MgZn3Se4 (P-43m), interstitial C, an ordered alloy; r²SCAN; net atomic charge of C from Bader analysis, defect charge state +2: -0.63 e; net atomic charge of C from Bader analysis, defect charge state +1: -0.69 e; net atomic charge of C from Bader analysis, defect charge state 0: -0.94 e; net atomic charge of C from Bader analysis, defect charge state -1: -1.16 e